BiCuO$_{2}$PbTe [P4/nmm], orbitals: Bi Cu O Pb Te
functional: r²SCAN+rVV10
Pb p-projected share of the lowest unoccupied states of the isolated monolayer: 20 %
relative Te-s weight at the conduction band edge of the isolated layer: 0.00 %
Te p-projected share of the lowest unoccupied states of the isolated monolayer: 0.00 %

Rh$_{2}$SiY$_{2}$(100) surface [C2/c]
functional: r²SCAN
surface energy: 1.45 J/m2